Simulation summary

PBEsol run on tetragonal HfPb₂ (space group No. 129), lattice parameters set to HfSb₂ values finished: computed band gap = 0.00 eV
r²SCAN run on tetragonal In₃Sc₂Au₂Zn (space group No. 115) finished: computed band gap = 0.00 eV